Compound	System	Method	Quadrupole coupling eQVzz/h of ¹⁷O [MHz]	Net spin on the atom (in its Voronoi cell) [electrons]
low quartz (SiO2)	C_Si-Sn_Si complex, charge +1, spin 1/2, about C1 symmetry, nucleus: O with 2 Si at 1.60 to 1.62 Å, 2.56 Å from the atom with the most spin	r²SCAN on HSE06 geometries	-4.86	0.069